{"compound": "ordered W0.6Mo0.4(110) surface", "space_group": "I4/mmm", "system": "thickness t = 8.9 Å", "method": "GGA-PBEsol", "surface energy γ [J/m^2]": 3.4}
{"compound": "ordered ScGa0.5Al0.5S3", "space_group": "Cm", "method": "revPBE", "hole effective mass mh* harmonically averaged over directions [mₑ]": 0.561}
{"compound": "SnPtS2Se2", "space_group": "P3m1", "system": "neutral Sn antisite on the Pt site, pure-element reservoirs, 24-atom supercell", "method": "PW91", "remark": "doubtful: it includes the strain energy of another functional's geometry", "formation energy E_f [eV]": -0.1}
{"compound": "ZrTiGeSi3", "space_group": "C2", "method": "PET-MAD-S 1.6 (machine-learned potential)", "K0 [GPa]": 116}
{"compound": "ordered In0.5Ga0.5Se", "space_group": "P63mc", "method": "r2SCAN+rVV10", "remark": "doubtful: it includes the strain energy of another functional's geometry", "formation energy [eV atom⁻¹]": -0.6}
{"compound": "CrNiSe2", "space_group": "P-3m1", "method": "GGA-PBEsol", "unit-cell edge length a [Å]": 3.597, "lattice constant c [Å]": 5.541}
{"compound": "1T''-niobium(IV) telluride(010) surface", "system": "thickness t = 5.4 Å", "method": "GGA-PBEsol", "electronic density of states near the Fermi level (within about 0.2 eV) [states/eV per atom]": 0.700}
{"compound": "lanthanum aluminium oxide(100) surface", "space_group": "I4/mcm", "system": "thickness t = 5.4 Å", "method": "PET-OMAD-S (machine-learned potential)", "surface energy γ [J/m^2]": 0.9}
{"compound": "ordered Cd0.5Zn0.5O", "space_group": "Cm", "method": "HSE", "theoretical bandgap energy [eV]": 1.5}
{"compound": "SnPb2CGe2(100) surface", "space_group": "I-4m2", "system": "thickness t = 6.2 Å", "method": "r2SCAN+SOC", "remark": "doubtful: it includes the strain energy of another functional's geometry", "surface energy γ [J/m^2]": 0.3}
{"compound": "NbWSe3Te", "space_group": "P3m1", "system": "neutral Nb vacancy, supercell size: 24 atoms", "method": "rev-vdW-DF2", "mean outward relaxation of the nearest neighbours around the defect [Å]": 0.041, "displacement d_max of the most displaced host atom [Å]": 0.085}
{"compound": "marcasite-type ruthenium diantimonide", "system": "Fe dopant on a Ru site, 1 out of 8", "method": "PET-OMat-S+D3(BJ) (machine-learned potential)", "ΔE_sub [eV]": 0.5}